HSE06+D3(BJ) run on Sn3S3Se2Te (space group P1, No. 1), substitutional Sb on the Te site, 1 in every 4 substituted finished: substitution energy = 1.21 eV
N12 run on InV4C2Sb (space group P-6m2, No. 187), substitutional Zn on the In site, 1 in every 4 substituted (remark: doubtful: it includes the strain energy of another functional's geometry) finished: substitution energy = 0.06 eV
MACE-MPA-0 (machine-learned potential) run on ordered Ta5Ge2.5Si0.5 (space group F222, No. 22), substitutional vanadium on the Ta site (4-fold site), 1 in every 20 substituted finished: substitution energy = -0.29 eV
DFT-HSE06 run on orthorhombic RuB2, substitutional Al on the Ru site, 1 in every 8 substituted finished: substitution energy = 2.16 eV
MACE-MPA-0 (machine-learned potential) run on Ta3B4 (space group Immm, No. 71), substitutional Mo on the Ta site (12-fold site), 1 in every 15 substituted finished: substitution energy = 1.19 eV
DFT-r2SCAN run on RhMg2Sr (space group Cmcm, No. 63), substitutional Li on the Mg site, 1 in every 16 substituted finished: substitution energy = 0.40 eV
DFT-HSE06 run on ordered Cd0.25Zn0.75Te (space group P1, No. 1), substitutional Al on the Cd site, 1 in every 4 substituted (remark: doubtful: it includes the strain energy of another functional's geometry) finished: substitution energy = 1.49 eV
DFT-PBEsol run on M'-TaYO4 (space group P2/c, No. 13), substitutional Sn on the Y site, 1 in every 4 substituted (remark: doubtful) finished: substitution energy = 6.94 eV
DFT-HSE06 run on MoTa6C7 (space group C2/m, No. 12), substitutional vanadium on the Ta site (site 1 of 3), 1 in every 18 substituted finished: substitution energy = 0.55 eV
DFT-r2SCAN run on Ni3PdSc4 (space group R-3m, No. 166), substitutional Ag on the Pd site, 1 in every 4 substituted finished: substitution energy = 1.44 eV
DFT-r2SCAN run on CuBSSe (space group I212121, No. 24), substitutional Al on the B site, 1 in every 10 substituted finished: substitution energy = -1.75 eV
DFT-PBEsol run on InNb3 (space group Pm-3n, No. 223), substitutional Pd on the In site, 1 in every 8 substituted (remark: doubtful) finished: substitution energy = -0.61 eV
DFT-PBEsol run on YAsO (space group Cm, No. 8), substitutional F on the O site, 1 in every 10 substituted finished: substitution energy = -0.01 eV
DFT-r2SCAN run on palmierite-type V2Sr3O8, substitutional Rh on the Sr site (10-fold site), 1 in every 6 substituted finished: substitution energy = 8.65 eV
DFT-PBEsol run on Ba3Al5 (space group P63/mmc), Ga substituting for Al (3-fold site), 1 in 20 finished: substitution energy = -0.48 eV
r²SCAN+SOC run on Nb5Ir4Zn (space group P4/mmm), Ta substituting for Nb (site 2 of 3), 1 in 20 (remark: doubtful: it includes the strain energy of another functional's geometry) finished: substitution energy = -0.10 eV
r²SCAN+SOC run on Cu4AgCa (space group F-43m, No. 216), substitutional Hf on the Ca site, 1 in every 4 substituted finished: substitution energy = -0.06 eV
vdW-DF2 run on Zr3O (space group P6322, No. 182), substitutional Cl on the O site, 1 in every 6 substituted finished: substitution energy = 4.90 eV
PET-OMat-S (machine-learned potential) run on ordered RhIn0.2Al0.8 (space group P4/mmm, No. 123), substitutional Tl on the Al site (site 1 of 2), 1 in every 16 substituted finished: substitution energy = 3.50 eV
DFT-r2SCAN run on ordered ZnS0.5Se0.5 (space group Pm, No. 6), substitutional Sb on the S site (site 1 of 3), 1 in every 6 substituted finished: substitution energy = 3.03 eV
BLYP run on GaMn6V5 (space group C2/m, No. 12), substitutional Ta on the vanadium site (site 2 of 3), 1 in every 10 substituted (remark: doubtful: it includes the strain energy of another functional's geometry) finished: substitution energy = 0.27 eV
DFT-r2SCAN run on Ni2PdCo (space group P-6m2, No. 187), substitutional Cu on the Pd site, 1 in every 9 substituted finished: substitution energy = -0.30 eV
DFT-r2SCAN run on Mg5Si3 (space group I4/mcm, No. 140), substitutional Zn on the Mg site (5-fold site), 1 in every 40 substituted (remark: doubtful: the cells may differ in a second way, such as a distortion that only some of them made, so their differences needn't come from the stated change) finished: substitution energy = 0.68 eV
DFT-r2SCAN run on YLa2MgO (space group P4/mmm, No. 123), substitutional F on the O site, 1 in every 6 substituted finished: substitution energy = 0.91 eV